Calculated properties

Within PBEsol, NiTi in Pnma (remark: doubtful: the average over energy may be far from the value at the Fermi level itself, and can even change the other way) is found to have a density of states within about 0.2 eV of the Fermi energy of 0.943 states/eV per atom.

Within PET-MAD-S 1.6 (machine-learned potential), In3PAsSb in P3m1 is found to have a softest optical mode frequency at q = 0 (negative if unstable) of 37.43 1/cm, an average κ_L at 300 K of 11.65 W m-1 K-1, a phonon thermal conductivity perpendicular to the c-axis at 300 K of 12.59 W m-1 K-1, a phonon thermal conductivity along the c-axis at 300 K of 9.768 W m-1 K-1 and an average κ_L at 300 K (isotopically pure) of 11.69 W m-1 K-1.